Computed values

Ba3Sb3Y [#15] by r2SCAN+SOC → valence spin splitting 0.00 meV, valence spin splitting coefficient α 0.00 eV Å, conduction spin splitting 0.00 meV, conduction spin splitting coefficient α 0.00 eV Å
TlGdP2Se6 [P21] by r2SCAN+rVV10 → mean Bader charge (Tl) 0.61 e, mean Bader charge (Gd) 1.87 e, mean Bader charge (P) 0.42 e, mean Bader charge (Se) -0.55 e
Ca2GeNi2Si [#99] by r2SCAN → colour CIELAB (L*) 77, colour CIELAB (a*) -7, colour CIELAB (b*) 14, colour CIELAB (C*) 16
ScZr5Rh6 [Cmmm] by r2SCAN → interband ε2 (0.5 eV) 41, interband ε2 (0.75 eV) 26, interband ε2 (1 eV) 19, interband ε2 (1.25 eV) 18, interband ε2 (1.5 eV) 13, interband ε2 (2 eV) 10
Na2PbPuTe4 [#10] by r2SCAN+rVV10 → hole mass (along c) 0.36 m_e, hole mass (along b) 0.81 m_e, hole mass (normal to the bc plane) 1.3 m_e
BiCTi3 [#63] by r2SCAN → shear modulus 56.4 GPa, Young's modulus 146 GPa, Poisson ratio 0.30, density 7.49 g/cm³, hydrostatic bulk modulus 110 GPa, universal anisotropy index 2.1
CoNiO3 [#2] by r2SCAN+U → mean Bader basin volume (Ni) 8.3 Å³, mean Bader basin volume (Co) 6.7 Å³, mean Bader basin volume (O) 10.2 Å³
Ag2Ca2Sn [#15] by r2SCAN → unscreened plasma energy of free electrons 2.19 eV, least unscreened plasma energy over polarisations 1.87 eV, lowest plasmon 10.59 eV, plasmonic quality −ε1/ε2 at 633 nm 0.37, sunlight absorbed by an opaque piece 39 %, daylight through a 10 nm film 27 %